With ωB97X-D3(BJ), we obtain for gaseous Mo(acac)3⁻ (triplet, anion of: tris(acetylacetonato)molybdenum) a ZPE correction of 9.200 eV.